Computed values

Formula, Symmetry, Theory, Remark, Result, experimental value
C22H12N2O2S, P-1, r2SCAN+rVV10, -, per-atom electron population of the occupied N(2p) states 3.7; normalized first moment of the occupied N 2p projected density of states about the VBM -4.11 eV; per-atom electron population of the occupied S(3p) states 1.5; normalized first moment of the occupied S 3p projected density of states about the VBM -7.80 eV, -
ThP2O7, Pa-3, DFT (r2SCAN), -, energy above the convex hull 19 meV/atom; energy of cohesion 6.23 eV atom⁻¹; calculated density 3.72 g/cm^3; SOC-corrected formation energy -2.967 eV atom⁻¹, "density = 4.06 g/cm³ (α, cubic, powder)"
Mn3Si, I4/mmm, DFT (r2SCAN), -, average imaginary part of the interband relative permittivity (800–2500 nm) 25, -
Sc3AuGe3, C2/m, DFT (r2SCAN), -, per-atom electron population of the occupied Sc(3d) states 1.9; occupied Sc 3d band center relative to the Fermi level -2.03 eV; per-atom electron population of the occupied Au(5d) states 9.5; occupied Au 5d band center relative to the Fermi level -5.93 eV; per-atom electron population of the occupied Ge(4s) states 1.4; occupied Ge 4s band center relative to the Fermi level -9.20 eV, -
Ti2CoNi5, Pbam, r2SCAN+SOC, -, orbital magnetic moment of titanium with spins along the a axis -0.003 Bohr magnetons; orbital magnetic moment of cobalt with spins along the a axis 0.032 Bohr magnetons; orbital magnetic moment of titanium with spins along the b axis -0.003 Bohr magnetons; orbital magnetic moment of cobalt with spins along the b axis 0.032 Bohr magnetons, -
Li2RaSe2, I4/mmm, hybrid DFT (HSE06), -, calculated band gap 2.84 eV, -
Y3Co8Ga, R3m, DFT (r2SCAN), -, magnetization M 0.91 μB/atom, -
Ta4Nb2Mo, P-1, DFT (r2SCAN), "metallic, and in good metals electrons carry most of the heat", "B/G ratio 3.79; longitudinal wave velocity 4.49 km s⁻¹; transverse sound velocity 1.99 km s⁻¹; Debye-averaged speed of sound 2.24 km s⁻¹; Debye temperature (ΘD) 256 K; κL,min 0.70 W/m·K", -
BaTe2, C2/c, r2SCAN+rVV10, -, nearest-neighbour Te–Te distance 2.84 Å; nearest-neighbour Ba–Te distance 3.51 Å, -
NaFeSe2, C2/c, DFT (r2SCAN), -, energy above the convex hull 0.0 meV/atom; energy of cohesion 3.49 eV atom⁻¹; calculated density 3.99 g/cm^3, -
Rb3TaF7, Cm, hybrid DFT (HSE06), -, largest sphere-integrated Ta moment magnitude 0.42 Bohr magnetons, -
Co10B3Sb, Fm-3m, DFT (r2SCAN), -, nearest-neighbour Co–B distance 2.05 Å; nearest-neighbour Co–Sb distance 2.42 Å, -
La2ScZrPt2, Ibam, DFT (r2SCAN), -, per-atom electron population of the occupied Zr(4d) states 3.0; occupied Zr 4d band center relative to the Fermi level -2.33 eV; per-atom electron population of the occupied Pt(5d) states 8.8; occupied Pt 5d band center relative to the Fermi level -3.82 eV, -
Y4Sn2Sb, I-42d, DFT (r2SCAN), -, G 34.6 GPa; Young modulus 88.2 GPa; Poisson's ratio σ 0.28; calculated density 5.96 g/cm^3; bulk modulus (K) 65.4 GPa; universal elastic anisotropy index 0.21, -
Sc3Zr3FeBi2, P-62m, DFT (r2SCAN), -, E_form -0.40 eV atom⁻¹, -
HgCdS2, Pmn21, GW (G₀W₀@r2SCAN), -, calculated band gap 1.27 eV, -
Cs4BrCl3, Cmmm, r2SCAN+rVV10, -, CBM effective mass 0.41 m0, -
Eu(OH)2I, P21/m, r2SCAN+rVV10, -, E_form -1.84 eV atom⁻¹, -
Rb2BaSnSe4, I-42m, r2SCAN+rVV10, -, mean Rb Bader volume 26.9 Å^3; mean Ba Bader volume 29.2 Å^3; mean Sn Bader volume 21.0 Å^3; mean Se Bader volume 39.3 Å^3, -
C24H36N10Ni, P-1, r2SCAN+rVV10, -, per-atom electron population of the occupied H(1s) states 0.7; normalized first moment of the occupied H 1s projected density of states about the VBM -6.67 eV, -
C12H10BrN3O2S, P-1, r2SCAN+rVV10 shifted to the HSE06 gap, -, static refractive index n(0) 1.95; electronic part of the relative permittivity (εel) 3.80; refractive index at a wavelength of 589 nm 2.13; Δn (long-wavelength limit) 0.692; birefringence value (Δn) at λ = 589 nm 1.016; threshold energy for direct absorption of 1 per micrometer 2.76 eV, -
BaMnTeO6, P312, r2SCAN+U, -, size of the spin moment per manganese atom with spin-orbit interaction included 2.63 Bohr magnetons, -
Ca2NiCuAs2, P-6m2, DFT (r2SCAN), -, average Ca Bader charge 1.43 e; average Ni Bader charge -0.34 e; average Cu Bader charge -0.15 e; average As Bader charge -1.18 e, -
Ta3Mo13, Amm2, DFT (r2SCAN), -, absorptive part of the interband relative permittivity at 0.5 eV 38; absorptive part of the interband relative permittivity at 0.75 eV 25; absorptive part of the interband relative permittivity at 1 eV 31; absorptive part of the interband relative permittivity at 1.25 eV 37; absorptive part of the interband relative permittivity at 1.5 eV 35; absorptive part of the interband relative permittivity at 2 eV 27, -
C14H17N3O5, P-1, r2SCAN+rVV10, -, mean C Bader volume 8.8 Å^3; mean H Bader volume 5.1 Å^3; mean O Bader volume 16.8 Å^3; mean N Bader volume 14.4 Å^3, -
ScPd2Sn2, Pmmn, DFT (r2SCAN), -, optical reflectivity R at 450 nm 50 %; optical reflectivity R at 550 nm 51 %; optical reflectivity R at 633 nm 53 %; optical reflectivity R at 650 nm 54 %, -
MgPd3Sn, C2/c, DFT (r2SCAN), -, unscreened plasma energy of the conduction electrons 6.26 eV; minimum unscreened ħω_p over polarizations 4.78 eV; Q_LSP (−ε′/ε″) at 633 nm 0.85; solar absorptance of an opaque sample 32 %; fraction of daylight transmitted by a 10-nm-thick film 44 %; spectral extent of optical hyperbolicity 0.00 eV, -
MgZrAu2, Fm-3m, DFT (r2SCAN), "metallic, and in good metals electrons carry most of the heat", "B/G ratio 3.55; longitudinal wave velocity 3.94 km s⁻¹; transverse sound velocity 1.78 km s⁻¹; Debye-averaged speed of sound 2.01 km s⁻¹; Debye temperature (ΘD) 225 K; κL,min 0.59 W/m·K", -
Ta2FeNiSn2, I-42d, DFT (r2SCAN), -, mean Ta Bader volume 16.2 Å^3; mean Fe Bader volume 15.2 Å^3; mean Ni Bader volume 15.7 Å^3; mean Sn Bader volume 20.8 Å^3, -
Nb2MnRu, P4/mmm, DFT (r2SCAN), -, CIE L* 82; redness (a*) -4; CIE b* 1; C*ab 4, -
ScZnGe2, I4/mmm, DFT (r2SCAN), -, absorptive part of the interband relative permittivity at 3 eV 20; absorptive part of the interband relative permittivity at 5 eV 9.0, -
Mg3CuAu6, P21/m, DFT (r2SCAN), -, average Mg Bader charge 1.64 e; average Cu Bader charge 0.26 e; average Au Bader charge -0.86 e, -